First-principles data

wurtzite cadmium telluride (P63mc, hexagonal), +0.8% equibiaxial strain in (0001) / Stillinger-Weber (force field) / energy relative to the unstrained cell: 0.825 meV/atom / mean in-plane stress, positive in tension: 0.463 GPa
orthorhombic MgPb2S2Se (Imm2, orthorhombic), +0.5% equibiaxial strain in (100) / MACE-MPA-0 (machine-learned potential) / energy relative to the unstrained cell: 0.385 meV/atom / mean in-plane stress, positive in tension: 0.485 GPa
monoclinic calcium hafnium nickel silicide CaHfNi4Si4 (C2/m, monoclinic), uniaxial [100] strain of +1% / PET-OMat-S (machine-learned potential) / energy relative to the unstrained cell: 0.675 meV/atom / uniaxial stress, positive in tension: 1.518 GPa
Br3ClCr2I2, atomically thin sheet, both in-plane lattice constants changed by -0.5% / MACE-MPA-0+D3(BJ) (machine-learned potential) / energy relative to the unstrained cell: 0.321 meV/atom / mean in-plane stress, positive in tension: -0.230 N/m
tetragonal NNbO (I41md, tetragonal), ε = +2% along [110], all other strain components zero / WC / energy relative to the unstrained cell: 5.566 meV/atom / uniaxial stress, positive in tension: 6.681 GPa
tetragonal SiO2 (silica) (I4/mmm, tetragonal), uniaxial [100] strain of -1% / DFT (PBEsol) / energy relative to the unstrained cell: -0.050 meV/atom / uniaxial stress, positive in tension: 0.056 GPa
orthorhombic manganese platinum telluride MnPtTe2 (Imm2, orthorhombic), +3.6% equibiaxial strain in (001) / PET-OMat-S (machine-learned potential) / energy relative to the unstrained cell: 13.37 meV/atom / mean in-plane stress, positive in tension: 2.479 GPa
tetragonal GeMoSi7W3 (I4mm, tetragonal), +3% equibiaxial strain in (110) / SevenNet-0 (machine-learned potential) / energy relative to the unstrained cell: 20.75 meV/atom / mean in-plane stress, positive in tension: 7.707 GPa
trigonal Cd3Se2Te (P3m1, trigonal), (0001) biaxial strain, ε_∥ = +3%, ε_⊥ = 0 / r2SCAN meta-GGA / energy relative to the unstrained cell: 17.46 meV/atom / mean in-plane stress, positive in tension: 2.827 GPa
HfO2S3SeZr, atomically thin sheet, both in-plane lattice constants changed by -1% / PET-OMat-S (machine-learned potential) / energy relative to the unstrained cell: 1.660 meV/atom / mean in-plane stress, positive in tension: -1.212 N/m
rhombohedral Co-Pt-Ni compound Co2PtNi2 (R3m, rhombohedral), -1.2% equibiaxial strain in (0001) / EAM (force field) / energy relative to the unstrained cell: 3.527 meV/atom / mean in-plane stress, positive in tension: -4.138 GPa
orthorhombic ScTaO4 (scandium tantalate) (Cmc21, orthorhombic), uniaxial [010] strain of +1.5% / SevenNet-0 (machine-learned potential) / energy relative to the unstrained cell: 0.891 meV/atom / uniaxial stress, positive in tension: 1.427 GPa
rhombohedral magnesium zinc oxide MgZnO2 (R-3m, rhombohedral), -1.5% equibiaxial strain in (0001) / rigid-ion Morse (force field) / energy relative to the unstrained cell: 5.037 meV/atom / mean in-plane stress, positive in tension: -5.931 GPa
tetragonal MnO2 (manganese dioxide) (P42nm, tetragonal), uniaxial [110] strain of +1% / PET-OMat-S (machine-learned potential) / energy relative to the unstrained cell: 1.142 meV/atom / uniaxial stress, positive in tension: 3.634 GPa
orthorhombic sodium lithium copper selenide NaLiCu2Se2 (Immm, orthorhombic), -2% equibiaxial strain in (001) / DFT (PBEsol) / energy relative to the unstrained cell: 2.027 meV/atom / mean in-plane stress, positive in tension: -0.662 GPa
orthorhombic hafnium titanium silicide Hf4Ti4Si5 (Cmmm, orthorhombic), +1.5% equibiaxial strain in (001) / MACE-MPA-0 (machine-learned potential) (remark: doubtful: it relaxed to a cell whose proportions differ from the given one's by over 8%) / energy relative to the unstrained cell: 1.576 meV/atom / mean in-plane stress, positive in tension: 0.937 GPa
BiGe2Sb3Te8, atomically thin sheet, both in-plane lattice constants changed by +2.25% / MACE-MPA-0 (machine-learned potential) / energy relative to the unstrained cell: 5.941 meV/atom / mean in-plane stress, positive in tension: 1.754 N/m
rhombohedral AsIn8P7 (R3, rhombohedral), uniaxial [0001] strain of -3.6% / GFN1-xTB (tight binding) / energy relative to the unstrained cell: 7.662 meV/atom / uniaxial stress, positive in tension: -2.707 GPa
8H-zinc sulphide, uniaxial [0001] strain of +1% / SevenNet-l3i5 (machine-learned potential) / energy relative to the unstrained cell: 0.659 meV/atom / uniaxial stress, positive in tension: 1.046 GPa
tetragonal ClF2V (P4/mmm, tetragonal), (110) biaxial strain, ε_∥ = +1.5%, ε_⊥ = 0 / DFT (PBE) (remark: doubtful) / energy relative to the unstrained cell: 4.669 meV/atom
tetragonal Cu3VO4 (copper(I) vanadate) (I-42m, tetragonal), uniaxial [100] strain of +1% / DFT (PBE) / energy relative to the unstrained cell: 0.061 meV/atom / uniaxial stress, positive in tension: 0.186 GPa
orthorhombic Ti-W compound Ti2W3 (Fmmm, orthorhombic), -2.25% equibiaxial strain in (010) / EAM (force field) / energy relative to the unstrained cell: 22.58 meV/atom / mean in-plane stress, positive in tension: -10.13 GPa
ZrO2 (Pca21), +2.4% uniaxial strain along [100] / DFT (PBEsol) / energy relative to the unstrained cell: 5.711 meV/atom / uniaxial stress, positive in tension: 6.664 GPa
rhombohedral cesium lithium scandium chloride Cs2LiScCl6 (R-3m, rhombohedral), (10-10) biaxial strain, ε_∥ = +3.6%, ε_⊥ = 0 / PET-MAD-S 1.6 (machine-learned potential) / energy relative to the unstrained cell: 9.600 meV/atom / mean in-plane stress, positive in tension: 1.375 GPa
cubic BiCl3 (bismuth chloride) (Pm-3m, cubic), +2% equibiaxial strain in (001) / PET-MAD-S 1.6 (machine-learned potential) / energy relative to the unstrained cell: 8.799 meV/atom / mean in-plane stress, positive in tension: 1.694 GPa
Ba2TiSi2O8 (P4bm), +4.5% biaxial strain in the (001) plane / MACE-MPA-0 (machine-learned potential) / energy relative to the unstrained cell: 40.00 meV/atom / mean in-plane stress, positive in tension: 9.092 GPa
wurtzite GaN (P63mc), +1% biaxial strain in the (0001) plane / DFT (PBEsol) / energy relative to the unstrained cell: 2.883 meV/atom / mean in-plane stress, positive in tension: 4.139 GPa
orthorhombic Ca-Mg-Co-Al compound CaMgCo2Al8 (Cmmm, orthorhombic), +2% equibiaxial strain in (001) / r2SCAN meta-GGA (remark: doubtful: it includes the strain energy of another functional's geometry) / energy relative to the unstrained cell: 12.29 meV/atom
TeO3 (R-3c), -4.5% biaxial strain in the (0001) plane / DFT (PBEsol) / energy relative to the unstrained cell: 23.41 meV/atom / mean in-plane stress, positive in tension: -7.490 GPa
θ-aluminum oxide (C2/m, monoclinic), -1% equibiaxial strain in (001) / rigid-ion Morse (force field) / energy relative to the unstrained cell: 1.679 meV/atom / mean in-plane stress, positive in tension: -3.034 GPa
Ga6Se7 (P21/m), +1.5% biaxial strain in the (001) plane / DFT (PBEsol) / energy relative to the unstrained cell: 2.644 meV/atom / mean in-plane stress, positive in tension: 1.410 GPa
trigonal In4SSeTe2 (P3m1, trigonal), (0001) biaxial strain, ε_∥ = -4.5%, ε_⊥ = 0 / SevenNet-l3i5+D3(BJ) (machine-learned potential) / energy relative to the unstrained cell: 32.91 meV/atom / mean in-plane stress, positive in tension: -3.952 GPa